Computed values

Formula & System & Method & Remark & Surface-normal component of the infrared intensity per cell [km/mol] \\
\hline
SiO$_{2}$(101) (α-cristobalite, 4.9 single silanols/nm²) & band of the O-H stretch of weakly hydrogen-bonded OH bonded to Si (the higher in wavenumber of 2 such; 2 modes per cell) at the reacting site before the step O-H* + SiMe2(NMe2)2 → O-SiMe2(NMe2)* + HNMe2, cell covering 1.6 square nanometres & rev-vdW-DF2 & not checked against measurements & 5.5 \\